Simulation summary

When CaIn<sub>2</sub>Te<sub>4</sub> (space group No. 97) (-1.5% biaxial strain in the (001) plane) is calculated with r²SCAN, the hole mass (harmonic mean over directions) is 0.471 m_e, the energy relative to the unstrained cell is 2.784 meV/atom and the mean in-plane stress, positive in tension is -0.869 GPa.